DFT results

## CH2-bridged OSG (SiCOH) with CH2 at 25% of the bridging sites (modeled as Si32C16O48H32), reaction Si-C + HBr → Si-Br + H-C of one molecule with one Si-C bond, at one 1.87 Å Si–C linkage selected for a low-energy saddle point, target Si bonded to 2 O and 2 C, leaving C to 2 H and 2 Si, with Si–C–X angles of 108°, 108° and 120°
PBE0-D3(BJ) on r2SCAN+rVV10 geometries results
remark: the glass is a bond-switching model
calculated gap of the cell at Γ (before the molecule comes): 7.01 eV
calculated gap of the cell at Γ (with the molecule beside it, before it reacts): 7.07 eV
calculated gap of the cell at Γ (at the transition state): 4.82 eV
calculated gap of the cell at Γ (in the product): 7.09 eV

## non-crystalline Nb2O5, reaction Nb-O + HCl → Nb-Cl + H-O of one molecule with one Nb-O bond, one bond chosen as representative, 1.9 Å long, coordination 6 O at the attacked Nb and 3 Nb at the leaving O, angles to the bond at that O 106° and 131°
r2SCAN+rVV10 results
remark: a learned potential made the glass; the molecule falls apart with no barrier; the attacked bond doesn't fully break
calculated gap of the cell at Γ (in the product): 3.15 eV

## non-crystalline InGaZnO4, reaction Zn-O + HBr → Zn-Br + H-O of one molecule with one Zn-O bond, representative Zn–O bond of 1.97 Å, attacked Zn 4-coordinated by O, leaving O bonded to 1 Zn, 1 Ga and 2 In at 104°, 106° and 112° to the bond
PBE0-D3(BJ) on r2SCAN+rVV10 geometries results
remark: a learned potential made the glass; the molecule falls apart with no barrier
calculated gap of the cell at Γ (in the product): 3.35 eV

## amorphous SiBCN with 8% H (modelled as Si28B24N54C8H10), reaction B-C + CH3OH → B-OCH3 + H-C of one molecule with one B-C bond, at one 1.64 Å bond picked for a low transition state, with the attacked B bonded to 1 N and 2 C, and the leaving C to 2 B and 2 Si at angles of 91°, 117° and 121° to the bond
PBE0-D3(BJ) on r2SCAN+rVV10 geometries results
remark: the glass is a bond-switching model; this glass's gap and easiest reactions may be those of defects; the molecule splits at another bond first
calculated gap of the cell at Γ (in the product): 3.74 eV

## amorphous Zr2Al2O7, reaction Zr-O + HBr → Zr-Br + H-O of one molecule with one Zr-O bond, at one 2.17 Å bond picked as typical, with the attacked Zr bonded to 8 O, and the leaving O to 1 Al and 2 Zr at angles of 97° and 112° to the bond
PBE0-D3(BJ) on r2SCAN+rVV10 geometries results
remark: a learned potential made the glass; the molecule splits at another bond first; the attacked bond doesn't fully break
calculated gap of the cell at Γ (in the product): 5.94 eV

## Si-rich a-SiN:H with 13 at.% H (Si52N56H16 model), reaction Si-N + HBr → Si-Br + H-N of one molecule with one Si-N bond, at one 1.82 Å bond picked as typical, with the attacked Si bonded to 3 N and 1 Si, and the leaving N to 3 Si at angles of 104° and 113° to the bond
PBE0-D3(BJ) on r2SCAN+rVV10 geometries results
remark: the glass is a bond-switching model; the molecule falls apart with no barrier; the attacked bond doesn't fully break
calculated gap of the cell at Γ (in the product): 4.03 eV

## amorphous Ta2O5, reaction Ta-O + HCl → Ta-Cl + H-O of one molecule with one Ta-O bond, at one 1.87 Å bond picked as typical, with the attacked Ta bonded to 6 O, and the leaving O to 2 Ta at an angle of 135° to the bond
PBE0-D3(BJ) on r2SCAN+rVV10 geometries results
remark: a learned potential made the glass; the molecule splits at another bond first; the attacked bond doesn't fully break
calculated gap of the cell at Γ (in the product): 5.14 eV

## non-crystalline Na2Si2O5, reaction Si-O + HF → Si-F + H-O of one molecule with one Si-O bond, a single typical 1.61 Å bond between the attacked Si (bound to 4 O) and the leaving O (bound to 2 Si, bond angle 162°)
PBE0-D3(BJ) on r2SCAN+rVV10 geometries results
remark: a learned potential made the glass
calculated gap of the cell at Γ (before the molecule comes): 6.20 eV
calculated gap of the cell at Γ (with the molecule beside it, before it reacts): 6.22 eV
calculated gap of the cell at Γ (in the product): 6.25 eV

## amorphous MgAl2O4, reaction Al-O + HF → Al-F + H-O of one molecule with one Al-O bond, at one 1.77 Å bond picked as typical, with the attacked Al bonded to 4 O, and the leaving O to 1 Al and 3 Mg at angles of 104°, 115° and 128° to the bond
PBE0-D3(BJ) on r2SCAN+rVV10 geometries results
remark: a learned potential made the glass; the molecule falls apart with no barrier; the attacked bond doesn't fully break
calculated gap of the cell at Γ (in the product): 6.09 eV

## H-containing amorphous SiOCN (11 at.% H, simulated as Si40O40N18C10H14), reaction Si-O + H2S → Si-SH + H-O of one molecule with one Si-O bond, for one 1.63 Å Si–O bond chosen for its low-energy transition state, attacked Si coordinated by 4 O, leaving O by 2 Si, Si–O–Si angle 156°
r2SCAN+rVV10 results
remark: the glass is a bond-switching model
calculated gap of the cell at Γ (before the molecule comes): 4.68 eV
calculated gap of the cell at Γ (with the molecule beside it, before it reacts): 4.62 eV
calculated gap of the cell at Γ (at the transition state): 4.64 eV
calculated gap of the cell at Γ (in the product): 4.59 eV

## amorphous GeSe2, reaction Ge-Se + H2 → Ge-H + H-Se of one molecule with one Ge-Se bond, at one 2.38 Å bond picked as typical, with the attacked Ge bonded to 4 Se, and the leaving Se to 2 Ge at an angle of 80° to the bond
PBE0-D3(BJ) on r2SCAN+rVV10 geometries results
remark: a learned potential made the glass
calculated gap of the cell at Γ (before the molecule comes): 2.39 eV
calculated gap of the cell at Γ (with the molecule beside it, before it reacts): 2.40 eV
calculated gap of the cell at Γ (at the transition state): 2.32 eV
calculated gap of the cell at Γ (in the product): 2.41 eV

## amorphous SiO2 structure of typical density obtained via bond-switching moves, reaction Si-O + H2 → Si-H + H-O of one molecule with one Si-O bond, a single typical 1.6 Å bond between the attacked Si (bound to 4 O) and the leaving O (bound to 2 Si, bond angle 147°)
PBE0-D3(BJ) on r2SCAN+rVV10 geometries results
remark: the glass is a bond-switching model
calculated gap of the cell at Γ (before the molecule comes): 8.31 eV
calculated gap of the cell at Γ (with the molecule beside it, before it reacts): 8.36 eV
calculated gap of the cell at Γ (at the transition state): 7.06 eV
calculated gap of the cell at Γ (in the product): 7.96 eV

## amorphous SiO_x network with stoichiometry x = 1.75 (represented by Si40O70), reaction Si-Si + HBr → Si-Br + H-Si of one molecule with one Si-Si bond, one site selected for a low-lying transition state, d(Si–Si) = 2.37 Å, attacked Si with 3 O and 1 Si neighbors, leaving Si with 3 O and 1 Si, ∠ at the latter = 107°, 110° and 112° from this bond
r2SCAN+rVV10 results
remark: the glass is a bond-switching model
calculated gap of the cell at Γ (before the molecule comes): 4.81 eV
calculated gap of the cell at Γ (with the molecule beside it, before it reacts): 4.82 eV
calculated gap of the cell at Γ (at the transition state): 4.35 eV
calculated gap of the cell at Γ (in the product): 4.99 eV

## hydrogenated a-SiC containing 42 atom % H (Si40C44H60 supercell), reaction Si-CH3 + CH3OH → Si-OCH3 + CH4 of one molecule with one Si-CH3 bond, one representative site: d(Si–C) = 1.88 Å, attacked Si neighbors 4 C, leaving C neighbors 3 H + 1 Si, ∠Si–C–X = 106°, 108°, 120° from this bond
r2SCAN+rVV10 results
remark: the glass is a bond-switching model
calculated gap of the cell at Γ (before the molecule comes): 3.07 eV
calculated gap of the cell at Γ (with the molecule beside it, before it reacts): 3.07 eV
calculated gap of the cell at Γ (at the transition state): 3.06 eV
calculated gap of the cell at Γ (in the product): 3.05 eV

## non-crystalline SnO2, reaction Sn-O + HBr → Sn-Br + H-O of one molecule with one Sn-O bond, for one 1.93 Å Sn–O bond chosen for its low-energy transition state, attacked Sn coordinated by 5 O, leaving O by 2 Sn, Sn–O–Sn angle 128°
PBE0-D3(BJ) on r2SCAN+rVV10 geometries results
remark: a learned potential made the glass
calculated gap of the cell at Γ (before the molecule comes): 3.02 eV

## amorphous HfSiO4, reaction Si-O + CH3OH → Si-OCH3 + H-O of one molecule with one Si-O bond, at one 1.63 Å bond picked as typical, with the attacked Si bonded to 4 O, and the leaving O to 1 Si and 1 Hf at an angle of 137° to the bond
PBE0-D3(BJ) on r2SCAN+rVV10 geometries results
remark: a learned potential made the glass
calculated gap of the cell at Γ (before the molecule comes): 6.71 eV
calculated gap of the cell at Γ (with the molecule beside it, before it reacts): 6.70 eV

## amorphous GeS2, reaction Ge-S + HCl → Ge-Cl + H-S of one molecule with one Ge-S bond, at one 2.14 Å bond picked for a low product, with the attacked Ge bonded to 3 S, and the leaving S to 2 Ge at an angle of 104° to the bond
PBE0-D3(BJ) on r2SCAN+rVV10 geometries results
remark: a learned potential made the glass; the molecule splits at another bond first; the attacked bond doesn't fully break
calculated gap of the cell at Γ (in the product): 2.95 eV

## non-crystalline As2Se3, reaction As-Se + HCl → As-Cl + H-Se of one molecule with one As-Se bond, at one 2.4 Å bond picked as typical, with the attacked As bonded to 3 Se, and the leaving Se to 1 Se and 1 As at an angle of 97° to the bond
PBE0-D3(BJ) on r2SCAN+rVV10 geometries results
remark: a learned potential made the glass; the highest of 2 saddles
calculated gap of the cell at Γ (at the transition state): 1.75 eV

## non-crystalline GeSe, reaction Ge-Ge + HF → Ge-F + H-Ge of one molecule with one Ge-Ge bond, one 2.62 Å target bond screened for a low TS, attacked Ge coordinated by 2 Se and 2 Ge, leaving Ge coordinated by 1 Se and 2 Ge at 81° and 101° to the bond
PBE0-D3(BJ) on r2SCAN+rVV10 geometries results
remark: a learned potential made the glass
calculated gap of the cell at Γ (before the molecule comes): 1.92 eV
calculated gap of the cell at Γ (with the molecule beside it, before it reacts): 1.87 eV
calculated gap of the cell at Γ (at the transition state): 1.81 eV
calculated gap of the cell at Γ (in the product): 1.54 eV

## Si28B6P4O75 model of BPSG with three B and two P for every 14 Si, reaction P-O + H2S → P-SH + H-O of one molecule with one P-O bond, single representative site, bond length 1.59 Å, bond angle 129° at the leaving O, nearest neighbors 4 O for the attacked P and 1 P and 1 Si for the leaving O
PBE0-D3(BJ) on r2SCAN+rVV10 geometries results
remark: the glass is a bond-switching model
calculated gap of the cell at Γ (before the molecule comes): 7.73 eV
calculated gap of the cell at Γ (with the molecule beside it, before it reacts): 6.17 eV
calculated gap of the cell at Γ (in the product): 6.99 eV

## amorphous Al2SiO5, reaction Al-O + HCl → Al-Cl + H-O of one molecule with one Al-O bond, at one 1.7 Å bond picked for a low transition state and for a low product, with the attacked Al bonded to 4 O, and the leaving O to 2 Al at an angle of 126° to the bond
r2SCAN+rVV10 results
remark: a learned potential made the glass; the molecule falls apart with no barrier; the attacked bond doesn't fully break
calculated gap of the cell at Γ (in the product): 4.76 eV

## fluorosilicate glass (SiOF) with 7% F (modelled as Si36F8O68), reaction Si-O + HBr → Si-Br + H-O of one molecule with one Si-O bond, at one 1.62 Å bond picked for a low transition state, with the attacked Si bonded to 1 F and 3 O, and the leaving O to 2 Si at an angle of 133° to the bond
PBE0-D3(BJ) on r2SCAN+rVV10 geometries results
remark: the glass is a bond-switching model
calculated gap of the cell at Γ (before the molecule comes): 8.45 eV
calculated gap of the cell at Γ (with the molecule beside it, before it reacts): 7.07 eV
calculated gap of the cell at Γ (at the transition state): 6.39 eV
calculated gap of the cell at Γ (in the product): 7.35 eV

## non-crystalline WO3, reaction W-O + HF → W-F + H-O of one molecule with one W-O bond, scissile bond of 1.76 Å chosen to give a low-energy product, attacked W center 5-fold coordinated by O, departing O 2-fold by W with a bond angle of 126°
PBE0-D3(BJ) on r2SCAN+rVV10 geometries results
remark: a learned potential made the glass; its cells are open ones, with large voids; the molecule falls apart with no barrier
calculated gap of the cell at Γ (in the product): 4.30 eV

## amorphous Zn2SiO4, reaction Si-O + HCl → Si-Cl + H-O of one molecule with one Si-O bond, at one 1.61 Å bond picked as typical, with the attacked Si bonded to 4 O, and the leaving O to 1 Si and 2 Zn at angles of 108° and 143° to the bond
PBE0-D3(BJ) on r2SCAN+rVV10 geometries results
remark: a learned potential made the glass
calculated gap of the cell at Γ (before the molecule comes): 4.85 eV

## porous organosilicate glass (SiCOH) with two methyl groups to three Si (modelled as Si27C18O45H54), reaction Si-CH3 + CH3OH → Si-OCH3 + CH4 of one molecule with one Si-CH3 bond, at one 1.85 Å bond picked for a low product, with the attacked Si bonded to 3 O and 1 C, and the leaving C to 3 H and 1 Si at angles of 111°, 111° and 112° to the bond
r2SCAN+rVV10 results
remark: the glass is a bond-switching model
calculated gap of the cell at Γ (before the molecule comes): 6.24 eV
calculated gap of the cell at Γ (with the molecule beside it, before it reacts): 5.30 eV
calculated gap of the cell at Γ (at the transition state): 5.20 eV
calculated gap of the cell at Γ (in the product): 5.85 eV

## amorphous Ga2O3, reaction Ga-O + NH3 → Ga-NH2 + H-O of one molecule with one Ga-O bond, at one 1.79 Å bond picked for a low transition state and for a low product, with the attacked Ga bonded to 4 O, and the leaving O to 2 Ga at an angle of 103° to the bond
PBE0-D3(BJ) on r2SCAN+rVV10 geometries results
remark: a learned potential made the glass; the attacked bond doesn't fully break
calculated gap of the cell at Γ (at the transition state): 4.04 eV
calculated gap of the cell at Γ (in the product): 4.35 eV